- monoclinic In2Se3 in C2/m: r2SCAN+rVV10 electron mass within layers 0.15 m_e, electron density of states mass 0.14 m_e, effective density of conduction states at 300 K 1.3e+18 per cm³, distance to the next conduction band 0.63 eV, hole mass 0.83 m_e, hole mass within layers 0.85 m_e
- trigonal KPbVBr6 in P-31c: HSE06 calculated least direct gap 2.25 eV, calculated band gap with spin-orbit coupling 2.16 eV
- rhombohedral EuCd2I6 in R-3m: r2SCAN+rVV10 shifted to the HSE06 gap refractive index at long wavelengths 2.06, electronic permittivity 4.25, refractive index at 589 nm 2.16, birefringence at long wavelengths 0.057, birefringence at 589 nm 0.104, onset of direct absorption at 1 per μm 2.36 eV
- orthorhombic Sr2Mo2N5 in Pmm2: r2SCAN bulk modulus 96 GPa